First-principles data

Calculations on Pb2Zn2S3Se [#156] with PBEsol yield a volume of 26 Å³/atom.